Simulation summary

| Compound | Symmetry | Theory | Result |
|---|---|---|---|
| CaWF₅ | C2/c | r2SCAN+U | average QTAIM atomic volume of Ca 11.8 Å³; average QTAIM atomic volume of W 15.0 Å³; average QTAIM atomic volume of F 16.5 Å³ |
| NaYSi2O6 | C2/c | r2SCAN | average QTAIM atomic volume of Na 9.0 Å³; average QTAIM atomic volume of Y 12.4 Å³; average QTAIM atomic volume of Si 2.8 Å³; average QTAIM atomic volume of O 16.0 Å³ |
| NiRh₃ | P4/mmm | r2SCAN | average QTAIM atomic volume of Ni 10.6 Å³; average QTAIM atomic volume of Rh 13.9 Å³ |
| monoclinic sodium yttrium chloride | P2₁/c | r2SCAN+rVV10 | average QTAIM atomic volume of Na 9.6 Å³; average QTAIM atomic volume of Y 13.7 Å³; average QTAIM atomic volume of Cl 33.5 Å³ |
| La₂In₃Sn₃ | Pmmm | r2SCAN | average QTAIM atomic volume of La 23.4 Å³; average QTAIM atomic volume of In 27.2 Å³; average QTAIM atomic volume of Sn 30.3 Å³ |
| RbNbTeO6 | Imma | r2SCAN | average QTAIM atomic volume of Rb 29.0 Å³; average QTAIM atomic volume of Nb 8.8 Å³; average QTAIM atomic volume of Te 8.3 Å³; average QTAIM atomic volume of O 15.0 Å³ |
| Ca₂HfSnN₄ | P2/m | r2SCAN | average QTAIM atomic volume of Ca 11.4 Å³; average QTAIM atomic volume of Hf 10.7 Å³; average QTAIM atomic volume of Sn 12.1 Å³; average QTAIM atomic volume of N 14.8 Å³ |
| InVSbO₆ | C2/c | r2SCAN+U | average QTAIM atomic volume of In 11.9 Å³; average QTAIM atomic volume of V 6.8 Å³; average QTAIM atomic volume of Sb 8.9 Å³; average QTAIM atomic volume of O 12.7 Å³ |
| YTi₄Ru₅ | P4/mmm | r2SCAN | average QTAIM atomic volume of Y 14.0 Å³; average QTAIM atomic volume of Ti 9.2 Å³; average QTAIM atomic volume of Ru 20.6 Å³ |
| AgHg2InSe4 | I-42m | r2SCAN+rVV10 | average QTAIM atomic volume of Ag 23.9 Å³; average QTAIM atomic volume of Hg 27.1 Å³; average QTAIM atomic volume of In 21.5 Å³; average QTAIM atomic volume of Se 31.7 Å³ |
| NaIn(IO₃)₄ | P2₁/c | r2SCAN+rVV10 | average QTAIM atomic volume of Na 8.2 Å³; average QTAIM atomic volume of In 11.6 Å³; average QTAIM atomic volume of I 15.9 Å³; average QTAIM atomic volume of O 15.3 Å³ |
| Ta₂PdSe₄S₂ | C2/m | r2SCAN+rVV10 | average QTAIM atomic volume of Pd 17.9 Å³; average QTAIM atomic volume of Ta 12.6 Å³; average QTAIM atomic volume of Se 26.0 Å³; average QTAIM atomic volume of S 23.4 Å³ |
| La₃IrSb | Pnma | r2SCAN+rVV10 | average QTAIM atomic volume of La 25.8 Å³; average QTAIM atomic volume of Ir 35.1 Å³; average QTAIM atomic volume of Sb 42.4 Å³ |
| HfZr₂IrAu₂Al₃ | Amm2 | r2SCAN | average QTAIM atomic volume of Hf 14.2 Å³; average QTAIM atomic volume of Zr 14.3 Å³; average QTAIM atomic volume of Ir 34.5 Å³; average QTAIM atomic volume of Au 30.5 Å³; average QTAIM atomic volume of Al 8.0 Å³ |
| Sc4Ga3 | R-3 | r2SCAN | average QTAIM atomic volume of Sc 12.8 Å³; average QTAIM atomic volume of Ga 28.3 Å³ |
| TiPt9Ga2 | P4/mmm | r2SCAN | average QTAIM atomic volume of Ti 8.6 Å³; average QTAIM atomic volume of Pt 16.7 Å³; average QTAIM atomic volume of Ga 10.4 Å³ |